Computed values

| crystal | symmetry | case | theory | calculated minimum direct band gap [eV] | experiment |
|---|---|---|---|---|---|
| diamond-cubic Ge | Fd-3m | - | HSE06 | 0.72 | - |
| aluminum antimonide (AlSb) | - | using the r2SCAN-rVV10 relaxed structure | PBEsol-1/2 | 2.43 | smallest direct gap = 2.2 eV (zincblende, 300 K) |